{"formula": "YMnInSe₃", "sg": "No. 63", "xc": "r2SCAN+rVV10 shifted to the HSE06 gap", "long-wavelength refractive index": 2.81, "optical dielectric constant": 7.92, "n(589 nm)": 3.28, "optical birefringence (λ → ∞)": 0.062, "birefringence Δn at 589 nm": 0.060, "optical absorption edge at 1 μm⁻¹ (direct transitions only) [eV]": 2.18}
{"formula": "SrNpIrO₆", "sg": "No. 163", "xc": "r2SCAN shifted to the HSE06 gap", "long-wavelength refractive index": 2.36, "optical dielectric constant": 5.59, "n(589 nm)": 2.68, "optical birefringence (λ → ∞)": 0.459, "birefringence Δn at 589 nm": 0.844, "optical absorption edge at 1 μm⁻¹ (direct transitions only) [eV]": 1.74}
{"formula": "P₄O₆S", "sg": "No. 14", "xc": "r2SCAN+rVV10 shifted to the HSE06 gap", "long-wavelength refractive index": 1.83, "optical dielectric constant": 3.34, "n(589 nm)": 1.87, "optical birefringence (λ → ∞)": 0.137, "birefringence Δn at 589 nm": 0.154, "Abbe number V_d": 28}
{"formula": "CsRbMgPb", "sg": "No. 40", "xc": "r2SCAN shifted to the HSE06 gap + SOC", "long-wavelength refractive index": 3.57, "optical dielectric constant": 12.7, "n(589 nm)": 2.56, "optical birefringence (λ → ∞)": 0.693, "birefringence Δn at 589 nm": 0.766, "optical absorption edge at 1 μm⁻¹ (direct transitions only) [eV]": 0.54}
{"formula": "Na3ThF7", "sg": "Cm", "xc": "r2SCAN shifted to the HSE06 gap", "long-wavelength refractive index": 1.41, "optical dielectric constant": 1.97, "n(589 nm)": 1.41, "optical birefringence (λ → ∞)": 0.011, "birefringence Δn at 589 nm": 0.011, "Abbe number V_d": 86}
{"formula": "Nd₂NCl₂F", "sg": "No. 72", "xc": "r2SCAN shifted to the HSE06 gap", "long-wavelength refractive index": 2.08, "optical dielectric constant": 4.32, "n(589 nm)": 2.13, "optical birefringence (λ → ∞)": 0.081, "birefringence Δn at 589 nm": 0.095, "Abbe number V_d": 27}
{"formula": "RbAuF₂", "sg": "No. 194", "xc": "r2SCAN shifted to the HSE06 gap", "long-wavelength refractive index": 1.57, "optical dielectric constant": 2.46, "n(589 nm)": 1.59, "optical birefringence (λ → ∞)": 0.023, "birefringence Δn at 589 nm": 0.034, "Abbe number V_d": 35}
{"formula": "BaLa₂Cr₂TiO₉", "sg": "No. 65", "xc": "r2SCAN+U shifted to the HSE06 gap", "long-wavelength refractive index": 2.26, "optical dielectric constant": 5.09, "n(589 nm)": 2.33, "optical birefringence (λ → ∞)": 0.031, "birefringence Δn at 589 nm": 0.043, "Abbe number V_d": 22}
{"formula": "C3H12Li2N6O7S", "sg": "C2/c", "xc": "r2SCAN+rVV10 shifted to the HSE06 gap", "long-wavelength refractive index": 1.57, "optical dielectric constant": 2.47, "n(589 nm)": 1.59, "optical birefringence (λ → ∞)": 0.084, "birefringence Δn at 589 nm": 0.088, "Abbe number V_d": 60}
{"formula": "BaFeH₂P₃O₁₁", "sg": "No. 1", "xc": "r2SCAN+U shifted to the HSE06 gap", "long-wavelength refractive index": 1.69, "optical dielectric constant": 2.85, "n(589 nm)": 1.72, "optical birefringence (λ → ∞)": 0.034, "birefringence Δn at 589 nm": 0.036, "Abbe number V_d": 35}
{"formula": "K₂ScNpTe₄", "sg": "No. 10", "xc": "r2SCAN+rVV10 shifted to the HSE06 gap", "long-wavelength refractive index": 2.59, "optical dielectric constant": 6.71, "n(589 nm)": 3.28, "optical birefringence (λ → ∞)": 0.362, "birefringence Δn at 589 nm": 1.100, "optical absorption edge at 1 μm⁻¹ (direct transitions only) [eV]": 1.46}
{"formula": "Y₂ZnNiO₆", "sg": "No. 148", "xc": "r2SCAN+U shifted to the HSE06 gap", "long-wavelength refractive index": 2.55, "optical dielectric constant": 6.53, "n(589 nm)": 2.85, "optical birefringence (λ → ∞)": 0.039, "birefringence Δn at 589 nm": 0.028, "Abbe number V_d": 5.3}
{"formula": "SmTeI", "sg": "No. 59", "xc": "r2SCAN+rVV10 shifted to the HSE06 gap", "long-wavelength refractive index": 2.50, "optical dielectric constant": 6.25, "n(589 nm)": 2.81, "optical birefringence (λ → ∞)": 0.246, "birefringence Δn at 589 nm": 0.459, "optical absorption edge at 1 μm⁻¹ (direct transitions only) [eV]": 2.71}
{"formula": "C₁₇H₁₃N₃O₂S", "sg": "No. 2", "xc": "r2SCAN+rVV10 shifted to the HSE06 gap", "long-wavelength refractive index": 1.85, "optical dielectric constant": 3.43, "n(589 nm)": 1.91, "optical birefringence (λ → ∞)": 0.390, "birefringence Δn at 589 nm": 0.449, "Abbe number V_d": 18}
{"formula": "KGeSe₃", "sg": "No. 2", "xc": "r2SCAN+rVV10 shifted to the HSE06 gap", "long-wavelength refractive index": 2.54, "optical dielectric constant": 6.47, "n(589 nm)": 2.91, "optical birefringence (λ → ∞)": 0.510, "birefringence Δn at 589 nm": 0.834, "optical absorption edge at 1 μm⁻¹ (direct transitions only) [eV]": 2.36}
{"formula": "KSrTiF₆", "sg": "No. 74", "xc": "r2SCAN+U shifted to the HSE06 gap", "long-wavelength refractive index": 1.45, "optical dielectric constant": 2.10, "n(589 nm)": 1.46, "optical birefringence (λ → ∞)": 0.034, "birefringence Δn at 589 nm": 0.035, "Abbe number V_d": 73}
{"formula": "Rb₂SnBr₂Cl₄", "sg": "No. 139", "xc": "r2SCAN+rVV10 shifted to the HSE06 gap", "long-wavelength refractive index": 1.79, "optical dielectric constant": 3.19, "n(589 nm)": 1.83, "optical birefringence (λ → ∞)": 0.046, "birefringence Δn at 589 nm": 0.057, "Abbe number V_d": 27}
{"formula": "BaTiTeO₆", "sg": "No. 149", "xc": "r2SCAN shifted to the HSE06 gap", "long-wavelength refractive index": 1.90, "optical dielectric constant": 3.60, "n(589 nm)": 1.94, "optical birefringence (λ → ∞)": 0.080, "birefringence Δn at 589 nm": 0.091, "Abbe number V_d": 31}
{"formula": "Fr₂NaCmI₆", "sg": "No. 225", "xc": "r2SCAN+rVV10 shifted to the HSE06 gap", "long-wavelength refractive index": 1.87, "optical dielectric constant": 3.49, "n(589 nm)": 1.92, "Abbe number V_d": 25, "optical absorption edge at 1 μm⁻¹ (direct transitions only) [eV]": 4.28, "calculated onset–gap separation (E_onset − E_gap) [eV]": 0.12}
{"formula": "KNaHfO₃", "sg": "No. 15", "xc": "r2SCAN shifted to the HSE06 gap", "long-wavelength refractive index": 1.72, "optical dielectric constant": 2.96, "n(589 nm)": 1.75, "optical birefringence (λ → ∞)": 0.074, "birefringence Δn at 589 nm": 0.078, "Abbe number V_d": 45}
{"formula": "C₄H₁₂F₁₀N₂Th₂", "sg": "No. 14", "xc": "r2SCAN+rVV10 shifted to the HSE06 gap", "long-wavelength refractive index": 1.57, "optical dielectric constant": 2.46, "n(589 nm)": 1.58, "optical birefringence (λ → ∞)": 0.012, "birefringence Δn at 589 nm": 0.012, "Abbe number V_d": 94}
{"formula": "MgSb₂F₁₂", "sg": "No. 2", "xc": "r2SCAN+rVV10 shifted to the HSE06 gap", "long-wavelength refractive index": 1.46, "optical dielectric constant": 2.13, "n(589 nm)": 1.47, "optical birefringence (λ → ∞)": 0.007, "birefringence Δn at 589 nm": 0.007, "Abbe number V_d": 84}
{"formula": "SiI₂Br", "sg": "No. 12", "xc": "r2SCAN+rVV10 shifted to the HSE06 gap", "long-wavelength refractive index": 2.00, "optical dielectric constant": 4.01, "n(589 nm)": 2.07, "optical birefringence (λ → ∞)": 0.215, "birefringence Δn at 589 nm": 0.246, "Abbe number V_d": 19}
{"formula": "Ta₂O₂(SO₄)₃", "sg": "No. 33", "xc": "r2SCAN shifted to the HSE06 gap", "long-wavelength refractive index": 1.73, "optical dielectric constant": 3.00, "n(589 nm)": 1.76, "optical birefringence (λ → ∞)": 0.109, "birefringence Δn at 589 nm": 0.114, "Abbe number V_d": 47}